r2SCAN+rVV10 predicts that the (110) surface of MgTaNi2 (P4/mmm) (6.5 Å film) has a D(E) averaged from about 0.2 eV below to about 0.2 eV above EF of 0.633 states/eV per atom.
PBEsol gives the (11-20) face of Sc₂PAs (R-3m, no. 166) (9.4 Å slab) a D(E) averaged from about 0.2 eV below to about 0.2 eV above EF of 0.335 states/eV per atom.
PBEsol predicts that the (11-20) surface of Ag2Al7 (P-31m) (5.1 Å film) (remark: doubtful) has a D(E) averaged from about 0.2 eV below to about 0.2 eV above EF of 0.293 states/eV per atom.
HSE06 gives the (100) face of ruthenium aluminum boride Ru₃Al₂B₂ (Cmmm, no. 65) (7.6 Å slab) a D(E) averaged from about 0.2 eV below to about 0.2 eV above EF of 0.295 states/eV per atom.